Computed values

r2SCAN (Freysoldt) run on complex of one Sn impurity and an adjacent vacancy (CN = 4 vacant site) in polar-phase HfO2 with Δμ(O) = −3 eV finished: thermal trap depth (1st electron) = 2.62 eV, first-electron lattice relaxation energy E_rel = 1.43 eV, optical ionization energy of the first trapped electron = 4.05 eV, EB = 0.185 eV